First-principles data

Q: What does optB86b-vdW give for Ge2As2Te5 in P-3m1?
A: The volume is 27.4 Å³/atom.

Q: What does DFT (r2SCAN) give for RbNiAs in C2/m?
A: The volume is 27.8 Å³/atom.

Task: estimate the DFT (r2SCAN) result for Cu2Mn3TiS8 in R-3m.
Answer: volume 17.5 Å³/atom

Q: What does DFT (r2SCAN) give for LiSc4O5 in I4/m?
A: The volume is 10.5 Å³/atom.